interface between IrPt and a-Al2O3
functional: r²SCAN
remark: a learned potential made the glass
electrode work function (WF) after interface cleavage: 5.316 eV
work of separation with slabs frozen at the interface geometry: 1.282 J/m²

Pm-3m Sr3SnO(110) on P-6m2 NbN(10-10)
functional: r2SCAN+rVV10
work of separation W_sep: 1.34 J/m²
shortest interatomic distance across the interface: 2.67 angstrom
contact potential difference Φ(Sr3SnO) − Φ(NbN): -3.71 eV

chalcopyrite CuAlTe2(001) deposited on anti-Ruddlesden-Popper Ca4P2O(101)
functional: r2SCAN+rVV10 with HSE06 band edges
valence band offset of CuAlTe2 with respect to Ca4P2O: -0.59 eV
conduction band offset of CuAlTe2 with respect to Ca4P2O: -0.52 eV

interface between crystalline Ni3Tc and a-Al2O3, with 7 O/nm² at the interface
functional: r²SCAN
remark: a learned potential made the glass
electrode work function (WF) after interface cleavage: 5.908 eV
work of separation with slabs frozen at the interface geometry: 1.920 J/m²